In3Al2GaSe4Te2, isolated sheet, uniaxial Δa/a_0 = +0.75%, with a the shortest lattice vector by PBE+D4 => electron affinity 4.05 eV